Hf₆Zr₃N in Cmc2₁, orthorhombic, (010) facet by r2SCAN+rVV10 → work function 3.78 eV
Ni₂ZnSi₂ in P-3m1, trigonal, (01-11) facet, non-spin-polarized by r2SCAN meta-GGA → work function 4.62 eV